| crystal | case | functional | remark | binding energy E_b of the boron 1s level with respect to the vacuum level of the surface without adsorbates (calibrated to one measured line) [eV] |
|---|---|---|---|---|
| AlN(0001) with a 3:4 ratio of adsorbed F to top-layer Al | B atom (bonded to 3 Cl, and to F of the surface) of intact adsorbed BCl3, surface concentration Γ = 1.00 nm⁻² | r2SCAN ΔSCF on r2SCAN+rVV10 geometries | its lab check passed, but had no case like this; the slab has an unscreened polarization field; the slab's own field lowers the top's lines by roughly 0.55 eV against the substrate's; a bond of the surface opens | 200.46 |
| bare a-Al2O3 surface | B atom (bonded to 3 Cl, and to O of the surface) of intact adsorbed BCl3, surface concentration Γ = 0.90 nm⁻² | HSE06 ΔSCF on r2SCAN+rVV10 geometries | its lab check passed, but had no case like this; one small patch, and a learned potential made the glass; at best metastable, as a reacted form is lower; a bond of the surface opens | 199.13 |